compound & case & method & remark & result \\
\hline
substrate-free HfO$_{2}$ film with a thickness of 6 cation layers, cut parallel to the (111) plane of the polar Pca21 crystal & P$_{s}$ ∥ c, OH⁻-covered positive face and H⁺-covered negative face (1 each), 2 Al on Hf and 1 V_O per 45 Å² cell, dopants in the middle layers & one-shot HSE06 on r²SCAN+rVV10 orbitals and geometries & not checked against measurements; the doped film is only metastable & energy to dissolve Al from α-alumina, with the displaced host cations forming monoclinic HfO$_{2}$ 1.349 eV per Al \\
unsupported 6-cation-layer ZrO$_{2}$ (001) slab cleaved from the antipolar Pbca phase & indices referred to a 10.1 × 5.3 × 5.1 Å cell, clean surfaces, 2 Al substituting for Zr and 1 O vacancy per 53 Å² surface cell, dopants in the second cation layer from the surface & LDA on r²SCAN+rVV10 geometries & not checked against measurements; includes a lasting rearrangement of the host & energy to dissolve Al from α-alumina, with the displaced host cations forming monoclinic ZrO$_{2}$ 0.746 eV per Al; Δ(E$_{vac}$,near − E$_{vac}$,far) on doping (faces near to and far from the dopants) 1.02 eV \\